DFT results

crystal & functional & remark & result \\
\hline
Pt (111) [Fm$\bar{3}$m] deposited on W (111) [Pm$\bar{3}$n] & r2SCAN+rVV10 & - & work of separation W$_{sep}$ 6.03 J m-2; shortest distance across the interface 2.57 Å; CPD 1.39 eV \\
I41md NbP(101) on P-4m2 AlInAs2(100) [zincblende (110)] & r2SCAN+rVV10 & this method failed a lab check: work of separation & work of separation W$_{sep}$ 1.91 J m-2 \\
Pnnm NiSb2(010) on I4/mcm CuAl2(101) & r2SCAN+rVV10 & - & work of separation W$_{sep}$ 1.55 J m-2; shortest distance across the interface 2.41 Å; CPD 0.120 eV \\
TlBiTe$_2$ (01$\bar{1}$2) [R$\bar{3}$m] deposited on GaAs (110) [F$\bar{4}$3m], lattice match 3 & r2SCAN+rVV10 & - & work of separation W$_{sep}$ 0.502 J m-2; shortest distance across the interface 2.68 Å; interface dipole (ID) -0.548 eV \\
Co$_2$MnGe (110) [Fm$\bar{3}$m] deposited on Rb$_2$Se (110) [Fm$\bar{3}$m] & r2SCAN+rVV10 & this method failed a lab check: work of separation & work of separation W$_{sep}$ 0.901 J m-2 \\
Pm-3m Sc3InN(110) on Fm-3m Cu(110) & r2SCAN+rVV10 & - & work of separation W$_{sep}$ 2.86 J m-2; shortest distance across the interface 2.48 Å; CPD -1.63 eV \\
Si (100) [Fd$\bar{3}$m] deposited on ZrO$_2$ (100) [P4$_2$/nmc] & r2SCAN+rVV10 & - & work of separation W$_{sep}$ 1.62 J m-2; shortest distance across the interface 1.70 Å; interface dipole (ID) 2.44 eV \\
InSe (0001) [R3m] deposited on Ta$_3$N$_5$ (001) [Cmcm] & r2SCAN+rVV10 & - & work of separation W$_{sep}$ 0.447 J m-2; shortest distance across the interface 2.96 Å; interface dipole (ID) -0.386 eV \\
Y$_2$SiO$_5$ (11$\bar{1}$) [C2/c] deposited on SrCaGe (001) [Pnma] & r2SCAN+rVV10 & - & work of separation W$_{sep}$ 1.28 J m-2; shortest distance across the interface 2.19 Å; interface dipole (ID) -0.991 eV \\
Nb$_3$Sn (100) [Pm$\bar{3}$n] deposited on Ba$_2$ZrS$_4$ (001) [I4/mmm] & r2SCAN+rVV10 & this method failed a lab check: work of separation & work of separation W$_{sep}$ 1.37 J m-2 \\
KO (010) [Cmce] deposited on NaBr (100) [Fm$\bar{3}$m] & r2SCAN+rVV10 & - & work of separation W$_{sep}$ 0.259 J m-2; shortest distance across the interface 2.25 Å; interface dipole (ID) -0.484 eV \\
Co$_2$Al$_9$ (001) [P2$_1$/c] deposited on Ti (0001) [P6$_3$/mmc] & r2SCAN+rVV10 & - & work of separation W$_{sep}$ 3.98 J m-2; shortest distance across the interface 2.64 Å; CPD -0.536 eV \\
GaP (110) [F$\bar{4}$3m] deposited on Cu$_2$O (110) [Pn$\bar{3}$m] & r2SCAN+rVV10 & - & work of separation W$_{sep}$ 1.06 J m-2; shortest distance across the interface 2.15 Å \\
ZrO$_2$ (110) [Pca2$_1$] deposited on Ba$_3$SiO$_5$ (112) [I4/mcm], lattice match 2 & r2SCAN+rVV10 & - & work of separation W$_{sep}$ 1.53 J m-2; shortest distance across the interface 1.97 Å; interface dipole (ID) 1.78 eV \\
NiSi$_2$ (111) [Fm$\bar{3}$m] deposited on Y$_2$Si$_2$O$_7$ (110) [C2/m] & r2SCAN+rVV10 & this method failed a lab check: work of separation & work of separation W$_{sep}$ 0.993 J m-2 \\
RbAlF$_4$ (001) [P4/mbm] deposited on SrCO$_3$ (101) [Pnma] & r2SCAN+rVV10 & - & work of separation W$_{sep}$ 0.401 J m-2; shortest distance across the interface 2.71 Å; interface dipole (ID) -1.01 eV \\
Si (100) [Fd$\bar{3}$m] deposited on ZnGa$_2$O$_4$ (100) [Fd$\bar{3}$m] & r2SCAN+rVV10 & - & work of separation W$_{sep}$ 2.71 J m-2; shortest distance across the interface 1.62 Å; interface dipole (ID) -0.232 eV \\
Na$_2$Se (110) [Fm$\bar{3}$m] deposited on InAs (110) [F$\bar{4}$3m], lattice match 3 & r2SCAN+rVV10 & - & work of separation W$_{sep}$ 0.467 J m-2; shortest distance across the interface 2.46 Å; interface dipole (ID) -1.36 eV \\
P4/mmm NbRu(101) on Fm-3m ZrO2(111) & r2SCAN+rVV10 & this method failed a lab check: work of separation & work of separation W$_{sep}$ 2.21 J m-2 \\
CaWO$_4$ (112) [I4$_1$/a] deposited on LaVO$_4$ (001) [P2$_1$/c] & r2SCAN+rVV10 & - & work of separation W$_{sep}$ 0.906 J m-2; shortest distance across the interface 2.26 Å; interface dipole (ID) 0.370 eV \\
R-3 BaSnF6(01-12) on Pnnm FeSe2(010) & r2SCAN+rVV10 & - & work of separation W$_{sep}$ 0.563 J m-2; shortest distance across the interface 2.09 Å; interface dipole (ID) -0.222 eV \\
NbAs$_2$ (001) [C2/m] deposited on Ta$_2$O$_5$ (100) [C2/c] & r2SCAN+rVV10 & this method failed a lab check: work of separation & work of separation W$_{sep}$ 1.58 J m-2 \\
Cmc21 Si2N2O(110) on P63mc BeO(0001)A, fit 2 & r2SCAN+rVV10 & - & work of separation W$_{sep}$ 2.40 J m-2; shortest distance across the interface 1.63 Å; interface dipole (ID) 3.47 eV \\
P63/mmc WS2(0001) on Fm-3m Rb2O(111) & r2SCAN+rVV10 & - & work of separation W$_{sep}$ 0.360 J m-2; shortest distance across the interface 3.32 Å; interface dipole (ID) 2.63 eV \\